LAK with a full core hole on r2SCAN geometries gives an O atom (neighbours Ga at 1.86 Å (which has 3 O), Zn at 1.87 Å (4 O), In at 2.06 Å (6 O); 2.84 Å from the defect) at an O vacancy (charge 0; the missing O was bonded to 1 In, 1 Ga and 1 Zn; nearest metals Ga at 1.4 Å, Zn at 1.8 Å, In at 2.2 Å, Zn at 3.0 Å and In at 3.5 Å) in amorphous InGaZnO4 of low density (5.24 g/cm³) (1 eV broadening, energy scale calibrated to ZnO's measured peak) (remark: such values missed their lab check; a learned potential made the glass) an oxygen K-edge XAS onset (0.25 Mb cross-section threshold) of 531.86 eV, an O K-edge XAS centroid (528–548 eV) of 538.53 eV, an O K-edge XANES peak energy (peak 1 of 2) of 534.0 eV and an O K-edge NEXAFS peak energy (2nd peak out of 2) of 539.2 eV.